First-principles data

Within r2SCAN, Fe2 Ge1 O5 (#141) is found to have a largest altermagnetic splitting of 0.53 eV, a mean altermagnetic splitting of 0.104 eV and a lead of the best altermagnetic order over the best other of 2.1 meV per magnetic atom.
Within r2SCAN, Na1 Ru1 Sb1 (#129) is found to have a bulk modulus of 49 GPa.
Cs1 Li3 N12 (#5) was studied in r2SCAN, where its static permittivity equals 5.0.
Within r2SCAN+U, F7 Fe2 Na2 (#74) is found to have a volume of 13.0 Å³ per atom.